We ran r2SCAN on HSE06 geometries on Pd on Al's site in alpha-Al2O3 (R-3c) (charge -1, spin 1, about C3 symmetry, nucleus: Al with 6 O at 1.81 to 1.99 Å, 3.56 Å from the atom with the most spin, mean of 3 alike) (remark: the isotropic part lacks core polarization) and found that its ²⁷Al Fermi contact coupling A_iso is 1.19 MHz and its b(²⁷Al) = (A∥ − A_iso)/2 is 0.49 MHz. When strontium substituting for aluminum in wurtzite aluminum nitride (charge 0, spin 1/2, about Cs symmetry, nucleus: Al with 4 N at 1.85 to 1.90 Å, 1.9 Å from the atom with the most spin, mean of 2 alike) is calculated with HSE06 (remark: the isotropic part lacks core polarization), the ²⁷Al Fermi contact coupling A_iso is -25.9 MHz and the b(²⁷Al) = (A∥ − A_iso)/2 is 0.69 MHz.